First-principles data

Calculations on interstitial H in Sr4Bi2O (I4mm) with r2SCAN+rVV10, against HSE06's band edges yield an ionization energy of the deepest defect level, measured from the nearer band edge of 0.37 eV, an acceptor level above the VBM of 0.37 eV and a formation energy of interstitial H⁺ with the Fermi level at the valence band maximum of 1.01 eV.
With r²SCAN, we obtain for Cd15TcO8Te8 (C2, #5) a density of 6.50 g/cc, an E_compound − E_competing phases of 195 meV/atom, a cohesion energy of 2.69 eV/atom and a total DOS at the Fermi energy of 0.08 per eV per atom.
With r²SCAN, we obtain for the (102) facet of HoRhO3 (Pnma, #62) an E_surf of 2.06 J/m².
Calculations on the (110) facet of AuZnAl (F-43m, #216) with r²SCAN yield a work function Φ of 4.46 eV.
With r2SCAN+rVV10, we obtain for the (310) facet of columbite-type zinc metavanadate an E_surf of 0.84 J/m².
Calculations on LiAlTiO4 (P4_322, #95) with r²SCAN yield a cell volume per atom of 9.7 Å³ per atom.
With an optimally tuned hybrid (PBE-based), we obtain for GaAlAsP (R3m) a tuned short-range exact-exchange mixing parameter of 26.9 % and a ⟨r²⟩ − ⟨r⟩² of the Wannier function used for tuning of 3.35 Å².
With band alignment in G0W0 (on r2SCAN's bands), we obtain for the (110) facet of Be2SnSiAs4 (I-4, #82) a G₀W₀ ionisation potential (IP) of 5.89 eV and a G0W0 electron affinity of the most stable surface of 4.36 eV.